Calculated properties

isolated slab with 2 metal-atom layers built from bulk ferroelectric Pca21 HfO₂ in the (111) orientation, polar axis c, with 1 × (OH⁻ added on the positive face and H⁺ added on the negative face) per 45 Å² cell / HSE06 on r2SCAN+rVV10 geometries (remark: this method missed its lab check; sensitive to the arrangement of H; the k-mesh can miss a band edge) / IE from the bulk valence band edge (P⁺ face): 8.10 eV / ionization energy from the bulk VBM at the negative polar surface: 7.27 eV
a free-standing (001) film of 5 cation layers cut from monoclinic (P21/c) ZrO2, bare / one-shot HSE06 on r2SCAN+rVV10 orbitals and geometries (remark: this method missed its lab check; the k-mesh can miss a band edge) / ionization energy (IE) from the bulk VBM to the mean vacuum level of the two faces: 8.35 eV
freestanding (110)-oriented tetragonal Hf₀.₅Zr₀.₅O₂ (P42/nmc) thin film with a thickness of 4 cation layers, indexed on a 3.6 × 3.6 × 5.2 Å cell, Hf and Zr in alternate planes, bare, held to its symmetry / r2SCAN+rVV10 (remark: not checked against measurements; keeps its phase only while its symmetry is held; the k-mesh can miss a band edge) / average ionization potential of the two surfaces: 7.39 eV / mean electron affinity of the two faces: 3.88 eV / calculated bandgap energy (counting any surface states): 3.5 eV